DFT results

At the r²SCAN ΔSCF on r²SCAN+rVV10 geometries level, an N atom (in a molecule with no bond to the surface; bonded to H, C and N) of intact adsorbed benzotriazole on (0001) surface of ruthenium with every fcc hollow occupied by one hydrogen atom (coverage 0.99 per nm²) (remark: not checked against measurements) shows an initial-state part of the N 1s shift (relative to N bonded to H, C and N in gaseous benzotriazole, after adding the adsorbate-free surface's work function) of 0.40 eV.
At the PBEsol ΔSCF on HSE06 geometries level, an N atom (bonded to 1 Ge at 1.87 Å and 3 Ga at 1.97 to 2.02 Å; bonded to the added Ge; 1.4 Å into the GaN from the interface at the Ga face (0001) of GaN) at a Ga dangling bond (backed by three N) with Ge in place of the Ga (charge +1; spin moment 1 μB; 0.7 Å into the GaN from the interface at the Ga face (0001) of GaN) in a stack of SiO2 on polar GaN surfaces (remark: atoms' shifts narrowly missed their lab check; one small model of the interface) shows an initial-state part of the N 1s shift (relative to the same atom without the defect) of 1.08 eV and a final-state (screening) part of the N 1s shift (relative to the same atom without the defect) of -0.19 eV.
At the r²SCAN ΔSCF on r²SCAN+rVV10 geometries level, an N atom (bonded to 2 C) of intact adsorbed 1,2,4-triazole on pristine Co(0001) (coverage 1.19 per nm²) (remark: not checked against measurements) shows an initial-state part of the N 1s shift (relative to N bonded to 2 C in gaseous triazole, after adding the adsorbate-free surface's work function) of 1.46 eV.